compound & symmetry & case & measured & functional & remark & result \\
\hline
manganese monoselenide & R$\bar{3}$m, No. 166 & -2% (0001) biaxial strain & - & PBE & - & magnetization M 0.00 μB per atom \\
MgZn2O3 & P-3m1 & - & - & PET-MAD-S 1.6 (machine-learned potential) & - & V/N 9.6 Å³/atom \\
ZrSi & Pnma & on the lattice of TiSi & - & LAK & - & D(E) averaged from about 0.2 eV below to about 0.2 eV above E$_{F}$ 0.192 states/eV per atom \\
GeSi3 & P3m1 & - & - & PBE & - & cell parameter a 3.896 angstrom; unit-cell edge length c 19.32 angstrom; crystal density 3.077 g cm⁻³; mean NN distance 2.390 angstrom; minimum distance from Si to its nearest neighbors 2.380 angstrom; longest Si–X distance (X = first-shell neighbor) 2.432 angstrom \\
ordered Mg$_{0.5}$Zn$_{0.5}$S$_{0.5}$Se$_{0.5}$ & P3m1, No. 156 & at 6 GPa & - & r2SCAN & - & harmonic mean of the directional hole effective masses 0.452 m₀ \\
Al$_{8}$Cu$_{3}$Rh & C2, No. 5 & - & - & MACE-MPA-0 (machine-learned potential) & - & B$_{0}$ 117 GPa \\
WCrS2Se2 & P3m1 & -3% biaxial strain in the (0001) plane & - & vdW-DF-cx & - & V/N 17.4 Å³/atom \\
BaTiO3 & Amm2 & -1.5% uniaxial strain along [010] & BaTiO3 (P4mm): band gap 3.3 eV (n-type) & GW (G0W0 from PBE) & - & calculated E$_{g}$ 3.56 eV \\
ScPb2NbO6 & Pmm2 & -2% biaxial strain in the (010) plane & - & PBEsol & - & V/N 13.3 Å³/atom \\
Cd4SSe3 & P4/mmm & - & - & r2SCAN & doubtful: the gap is so narrow that the bands may be crossed or inverted & calculated E$_{g}$^dir 0.862 eV \\
ordered In$_{0.5}$Al$_{0.25}$Ga$_{0.25}$N & P3m1, No. 156 & +1.6% strain applied along the [11$\bar{2}$0] axis & - & PBEsol & - & CBM effective mass 0.09 m₀ \\
ordered Ge$_{0.75}$Si$_{0.25}$ & P$\bar{3}$m1, No. 164 & -1% (11$\bar{2}$0) biaxial strain & - & GFN1-xTB (tight binding) & - & E$_{strain}$ 1.952 meV atom⁻¹; average in-plane normal stress (+ tensile, − compressive) -1.284 GPa \\
SiAl2 & I4/mmm & - & - & PBE & - & D(E) averaged from about 0.2 eV below to about 0.2 eV above E$_{F}$ 0.407 states/eV per atom \\
NiSi$_{4}$TiZr$_{2}$ & Pm, No. 6 & - & - & PBE & - & formation energy per atom -0.62 eV atom⁻¹ \\
Cd2GeSiO6 & R3 & - & - & r2SCAN & - & V/N 10.8 Å³/atom \\
ordered Hg$_{0.25}$Zn$_{0.75}$S$_{0.75}$Se$_{0.25}$ & P3m1, No. 156 & - & - & PET-OMat-S+D3(BJ) (machine-learned potential) & - & elastic tensor component C$_{44}$ 23.87 GPa \\
spinel zinc gallium oxide & Fd$\bar{3}$m, No. 227 & +3.6% strain applied along the [111] axis & unstrained ZnGa2O4 (Fd-3m): density 6.1544 g/cm³; unstrained ZnGa2O4 (spinel, Fd-3m): a = 8.37 Å & PBEsol & - & cell parameter a 8.407 angstrom; crystal density 6.018 g cm⁻³; mean NN distance 1.988 angstrom; minimum distance from Zn to its nearest neighbors 1.980 angstrom; longest Zn–X distance (X = first-shell neighbor) 2.018 angstrom; mean transverse strain ε$_{trans}$ -0.844 % \\
zincblende carborundum & - & - & formation enthalpy -62.7 kJ/mol (3C, 298 K) & PBE+D3(BJ) & - & formation energy per atom -0.28 eV atom⁻¹ \\
As$_{2}$GaIn$_{2}$P & Immm, No. 71 & - & - & PET-OMat-S (machine-learned potential) & - & B$_{0}$ 60 GPa \\
monoclinic tungsten diphosphide & - & +1.2% strain applied along the [001] axis & - & LDA & - & D(E) averaged from about 0.2 eV below to about 0.2 eV above E$_{F}$ 0.248 states/eV per atom; E$_{strain}$ 1.895 meV atom⁻¹; uniaxial stress (+ tensile, − compressive) 3.796 GPa \\
ordered PbHf$_{0.5}$Ti$_{0.5}$O$_{3}$ & I4mm, No. 107 & at 5 GPa & - & optB88-vdW & doubtful & CBM effective mass 0.86 m₀ \\
Cd$_{5}$SSe$_{6}$Zn$_{2}$ & R3m, No. 160 & - & - & PBEsol & - & formation energy per atom -0.59 eV atom⁻¹ \\
ordered Ta$_{0.5}$Nb$_{0.5}$ & P4/nmm, No. 129 & - & - & MACE-MPA-0 (machine-learned potential) & without LO-TO splitting & top zone-centre optical mode 205 cm^-1 \\
VZn2Al & P4/mmm & -2% biaxial strain in the (100) plane & - & PET-MAD-S 1.6 (machine-learned potential) & - & E$_{strain}$ 7.514 meV atom⁻¹; average in-plane normal stress (+ tensile, − compressive) -4.594 GPa \\